Simulation summary

Within optB86b-vdW, a sheet of WSSe (No. 160) (number of layers: 5) (remark: doubtful) is found to have a VBM depth below vacuum of 5.73 eV.